r2SCAN run on Sc2Pt3Si5 (Cmc21) finished: shear modulus μ = 66 GPa, E-modulus = 174 GPa
PBEsol run on Y2Ni2Cu (Immm) finished: shear modulus μ = 29 GPa, E-modulus = 81 GPa
r²SCAN+rVV10 run on rhombohedral Ta4C3 (R3m) finished: shear modulus μ = 177 GPa, E-modulus = 444 GPa
r2SCAN run on CaRh6Si3Sb (P-6m2) finished: shear modulus μ = 77 GPa, E-modulus = 203 GPa
r2SCAN run on cubic Ba2ScIrO6 (Fm-3m) finished: shear modulus μ = 93 GPa, E-modulus = 234 GPa
r²SCAN+rVV10 run on orthorhombic Ba2SnTe3 (Pnma) finished: shear modulus μ = 7 GPa, E-modulus = 19 GPa
r2SCAN run on cubic potassium hexaboride (Pm-3m) finished: shear modulus μ = 113 GPa, E-modulus = 267 GPa
r2SCAN run on rhombohedral Sc8Ti9SnB36 (R-3m) finished: shear modulus μ = 224 GPa, E-modulus = 500 GPa
r²SCAN+rVV10 run on AlTaO4 (C2/m) finished: shear modulus μ = 87 GPa, E-modulus = 229 GPa
r2SCAN run on tetragonal Sc16AgAl47 (I4/mmm) finished: shear modulus μ = 81 GPa, E-modulus = 190 GPa
r2SCAN run on rhombohedral KTi4S8 (R-3m) finished: shear modulus μ = 18 GPa, E-modulus = 43 GPa
r²SCAN+rVV10 run on GaSn2Sb (I-42d) finished: shear modulus μ = 27 GPa, E-modulus = 68 GPa
r2SCAN run on orthorhombic TiGeO4 (Cmmm) finished: shear modulus μ = 134 GPa, E-modulus = 338 GPa
r²SCAN+U run on triclinic Li4FeNbW2O12 (P1) finished: shear modulus μ = 76 GPa, E-modulus = 188 GPa
r2SCAN run on Zr3SnC (Cmcm) finished: shear modulus μ = 77 GPa, E-modulus = 194 GPa
r2SCAN run on rhombohedral Sr6ScAl(BO3)6 (R-3) finished: shear modulus μ = 55 GPa, E-modulus = 139 GPa